Simulation summary

[the study of a defect (r2SCAN, against HSE06's band edges, with one trapped carrier's self-interaction removed)] Zr2TiO6 (space group P42/mnm), Pb on Zr's site: defect's formation energy in mid-gap, under the growth that favours it = 1.16 eV
[r2SCAN+rVV10] KTlS3 (space group Cmc21): volume = 26.0 Å³ per atom
[r2SCAN] NaGeN (space group P63mc): formation energy = -0.23 eV per atom
[r2SCAN+rVV10] Ti3AlC (space group Pm-3m): volume = 14.4 Å³ per atom
[r2SCAN] La3Co (space group Pnma): elongation of the equilibrium shape = 1.14, flatness of the equilibrium shape = 1.024, share of the equilibrium shape on its main form of face = 32 %, mean surface energy of the equilibrium shape = 0.75 J/m², formation energy of a 5 nm particle = 0.151 eV per atom, sphericity of the equilibrium shape = 0.96
[r2SCAN] beta-YAl3 (space group R-3m): net magnetic moment = 0.00 μB per atom
[r2SCANh] MnIn17Al18P36 (space group Pm): volume = 22.7 Å³ per atom
[r2SCAN+rVV10] PbTi3O7 (space group P21/m), neutral point defect V_Ti, Ti-rich limit: formation energy = 12.37 eV